Simulation summary

At the r²SCAN + one-dimensional multiphonon theory with HSE06 coupling level, As on O's site in wurtzite ZnO (space group P63mc) (net spin 1 μB at charge +2 and 2 μB at charge +1, in a metastable form at charge +2) (remark: one charge is never the lowest (negative U); one charge would lose its carrier to a band; from an extrapolated curve; other routes probably dominate; such values missed their lab check badly, and real capture can be far faster) shows a σn (direct multiphonon, 300 K, q = +2) of 6.7e-23 cm².
According to HISS + one-dimensional multiphonon theory with HSE06 coupling, the P–vacancy complex (P(Si)–V(N)) in beta-silicon nitride (3-fold Si-coordinated N site, mean distance 1.74 Å, total magnetic moment 0 μB for q = 0 and 1 μB for q = -1) (remark: one charge is never the lowest (negative U); depends on where the coupling is taken; such values missed their lab check badly, and real capture can be far faster) has a σn (direct multiphonon, 300 K, q = 0) of 9.2e-17 cm².
At the HSE06 + one-dimensional multiphonon theory level, the Sn–vacancy complex (Sn(Ga)–V(As)) in gallium arsenide (GaAs) (net spin moment: 1 μB for charge +1, 0 μB for charge 0, metastable defect configuration for charge +1) (remark: one charge is never the lowest (negative U); from an extrapolated curve; such values missed their lab check badly, and real capture can be far faster) shows a direct NMP hole capture cross section, 300 K, charge state 0 of 6.2e-14 cm², a direct NMP hole capture cross section, 150 K, charge state 0 of 9.9e-14 cm², a direct NMP hole capture cross section, 450 K, charge state 0 of 4.4e-14 cm², a direct multiphonon hole capture coefficient at room temperature for the defect in charge state 0 of 9.5e-07 cm³/s and a thermal activation energy of σp near 300 K, hole capture by the defect in charge state 0 of -0.02 eV.
At the r²SCAN + one-dimensional multiphonon theory with HSE06 coupling level, substitutional Mo on the Ti site in tetragonal strontium titanate (space group I4/mcm, no. 140) (spin magnetic moments of 0 and 1 μB in charge states +2 and +1, respectively) (remark: depends on the cell's size; may include a distortion of the host itself; depends on where the coupling is taken; such values missed their lab check badly, and real capture can be far faster) shows a direct NMP hole capture cross section, 300 K, charge state +1 of 9.5e-21 cm².
According to r²SCAN + one-dimensional multiphonon theory with HSE06 coupling, a Zn substitutional in cubic diamond (carbon) (spin magnetic moments of 3 and 2 μB in charge states +1 and 0, respectively) (remark: the spin is unsure; the carrier changes its orbital on the way; from an extrapolated curve; other routes probably dominate; such values missed their lab check badly, and real capture can be far faster) has a direct NMP hole capture cross section, 300 K, charge state 0 of 7.9e-17 cm².
At the r²SCAN + one-dimensional multiphonon theory with HSE06 coupling level, the W–vacancy complex (W(In)–V(Ga)) in monoclinic IGZO (InGaZnO₄) (space group P2/m, no. 10) (ordered cation arrangement, at the In site with 6 O nearest neighbours, mean distance 2.19 Å, net magnetization 1 μB in charge state +1 and 0 μB in charge state 0, metastable structure in charge state +1) (remark: the same atoms are lower as another defect; near or past the s-wave limit, so it only shows fast capture; such values missed their lab check badly, and real capture can be far faster) shows a direct NMP hole capture cross section, 300 K, charge state 0 of 7.4e-15 cm².
According to HSE06 + one-dimensional multiphonon theory, the vacancy–H complex (V(O)–Hᵢ) in HZO (HfZrO₄) (space group Pc, no. 7) (O site, 2 Hf + 2 Zr neighbours at a mean 2.19 Å, net moment 0 μB at charge -1 and 1 μB at charge -2, metastable form at charge -2) (remark: such values missed their lab check badly, and real capture can be far faster) has a σn (direct multiphonon, 300 K, q = -1) of 6.8e-17 cm², a σn (direct multiphonon, 150 K, q = -1) of 1.2e-17 cm², a σn (direct multiphonon, 450 K, q = -1) of 1.6e-16 cm², a direct multiphonon rate coefficient for electron capture at room temperature into the defect with initial charge q = -1 of 5.9e-10 cm³/s and an Eσ for electron capture near 300 K, initial charge state q = -1 of 0.06 eV.
At the HSE06 + one-dimensional multiphonon theory level, Cr on B's site in BN (space group F-43m) (net spin 2 μB at charge +1 and 3 μB at charge 0) (remark: the carrier changes its orbital on the way; other routes probably dominate; such values missed their lab check badly, and real capture can be far faster) shows a direct NMP hole capture cross section, 300 K, charge state 0 of 5e-24 cm², a direct NMP hole capture cross section, 150 K, charge state 0 of 3.7e-24 cm², a direct NMP hole capture cross section, 450 K, charge state 0 of 1.2e-23 cm², a direct multiphonon hole capture coefficient at room temperature for the defect in charge state 0 of 5.8e-17 cm³/s and a thermal activation energy of σp near 300 K, hole capture by the defect in charge state 0 of 0.04 eV.
At the r²SCAN + one-dimensional multiphonon theory with HSE06 coupling level, substitutional Si on the Al site in theta-alumina (4-fold O-coordinated Al site, mean distance 1.77 Å, total magnetic moment 1 μB for q = 0 and 0 μB for q = -1) (remark: one charge is never the lowest (negative U); such values missed their lab check badly, and real capture can be far faster) shows a σn (direct multiphonon, 300 K, q = 0) of 2.9e-18 cm².
According to HISS + one-dimensional multiphonon theory with HSE06 coupling, C on O's site in monoclinic ZrO2 (space group P21/c) (on the O site with 4 Zr neighbours at a mean 2.21 Å, net spin 1 μB at charge -1 and 0 μB at charge -2) (remark: one charge is never the lowest (negative U); such values missed their lab check badly, and real capture can be far faster) has a σn (direct multiphonon, 300 K, q = -1) of 6.5e-23 cm².
At the r²SCAN + one-dimensional multiphonon theory with HSE06 coupling level, the B–vacancy complex (B(Al)–V(N)) in aluminum nitride (AlN) (spin magnetic moments of 0 and 1 μB in charge states +3 and +2, respectively) (remark: the repulsion is overstated; such values missed their lab check badly, and real capture can be far faster) shows a direct NMP hole capture cross section, 300 K, charge state +2 of 1.4e-22 cm².
At the HSE06 + one-dimensional multiphonon theory level, a missing Zn atom in zinc-blende ZnS (spin magnetic moments of 1 and 0 μB in charge states +1 and 0, respectively) (remark: from an extrapolated curve; near or past the s-wave limit, so it only shows fast capture; such values missed their lab check badly, and real capture can be far faster) shows a direct NMP hole capture cross section, 300 K, charge state 0 of 4.4e-14 cm², a direct NMP hole capture cross section, 150 K, charge state 0 of 5.2e-14 cm², a direct NMP hole capture cross section, 450 K, charge state 0 of 3.7e-14 cm², a direct multiphonon hole capture coefficient at room temperature for the defect in charge state 0 of 5e-07 cm³/s and a thermal activation energy of σp near 300 K, hole capture by the defect in charge state 0 of -0.01 eV.
At the r²SCAN + one-dimensional multiphonon theory with HSE06 coupling level, the As–F complex (As(N)–F(N)) in gallium nitride (GaN) (net spin moment: 0 μB for charge +2, 1 μB for charge +1, metastable defect configuration for charge +2) (remark: one charge is never the lowest (negative U); such values missed their lab check badly, and real capture can be far faster) shows a direct NMP hole capture cross section, 300 K, charge state +1 of 1.1e-18 cm².
According to HISS + one-dimensional multiphonon theory with HSE06 coupling, substitutional vanadium on the Si site adjacent to the H interstitial in 4H-silicon carbide (Si(k) site, total magnetization 1 μ_B (q = -1) and 2 μ_B (q = -2)) (remark: such values missed their lab check badly, and real capture can be far faster) has a σn (direct multiphonon, 300 K, q = -1) of 2e-19 cm².
At the HSE06 + one-dimensional multiphonon theory level, N on O's site in HfO2 (space group Pca21) (on the O site with 3 Hf neighbours at a mean 2.10 Å, net spin 1 μB at charge +4 and 0 μB at charge +3) (remark: it has rearranged away from the named sites; one charge is never the lowest (negative U); the repulsion is overstated; such values missed their lab check badly, and real capture can be far faster) shows a direct NMP hole capture cross section, 300 K, charge state +3 of 2.4e-20 cm², a direct NMP hole capture cross section, 150 K, charge state +3 of 4.9e-22 cm², a direct NMP hole capture cross section, 450 K, charge state +3 of 1.5e-19 cm², a direct multiphonon hole capture coefficient at room temperature for the defect in charge state +3 of 1.5e-13 cm³/s and a thermal activation energy of σp near 300 K, hole capture by the defect in charge state +3 of 0.13 eV.
According to r²SCAN + one-dimensional multiphonon theory with HSE06 coupling, As on Ge's site next to C on Ge's site in diamond-cubic Ge (space group Fd-3m) (net spin 0 μB at charge +1 and 1 μB at charge 0) (remark: a lower electronic state was found; the pair isn't bound at some charges; other routes probably dominate; such values missed their lab check badly, and real capture can be far faster) has a direct NMP hole capture cross section, 300 K, charge state 0 of 2.7e-20 cm².
According to DD-r²SCAN + one-dimensional multiphonon theory with HSE06 coupling, substitutional Pd on the Ga site in monoclinic gallium oxide (6-fold O-coordinated Ga site, mean distance 2.00 Å, total magnetic moment 0 μB for q = +1 and 1 μB for q = 0) (remark: from an extrapolated curve; other routes probably dominate; depends on where the coupling is taken; such values missed their lab check badly, and real capture can be far faster) has a σn (direct multiphonon, 300 K, q = +1) of 6.6e-19 cm².
At the r²SCAN + one-dimensional multiphonon theory with HSE06 coupling level, the Al–Ga complex (Al(Si)–Ga(Si)) in silicon (Si) (spin magnetic moments of 1 and 0 μB in charge states -1 and -2, respectively) (remark: the pair isn't bound at some charges; from an extrapolated curve; other routes probably dominate; such values missed their lab check badly, and real capture can be far faster) shows a direct NMP hole capture cross section, 300 K, charge state -2 of 1.3e-19 cm².
According to HISS + one-dimensional multiphonon theory with HSE06 coupling, the Al–C complex (Al(Si)–C(Si)) in alpha-quartz silica (space group P3₂21, no. 154) (spin magnetic moments of 1 and 0 μB in charge states 0 and -1, respectively) (remark: the carrier changes its orbital on the way; one vibration describes it poorly; from an extrapolated curve; other routes probably dominate; near or past the s-wave limit, so it only shows fast capture; such values missed their lab check badly, and real capture can be far faster) has a direct NMP hole capture cross section, 300 K, charge state -1 of 7.4e-14 cm².